Within PET-OMat-S (machine-learned potential), Ac₂S₂Te [P3̄m1, No. 164] is found to have a formation energy from the elements of -2.05 eV per atom.

Within PBEsol, RhCo6Pt [P4/mmm] (-1.5% biaxial strain in the (100) plane) is found to have a cell volume per atom of 11.5 A^3/atom.

titanite-type CaSi₂O₅ was studied in v2-sregTM, where its theoretical direct band gap equals 5.424 eV.

B₇NP₆ [I4̄m2, No. 119] was studied in PET-MAD-S 1.6+D3(BJ) (machine-learned potential), where its formation energy from the elements equals -0.43 eV per atom.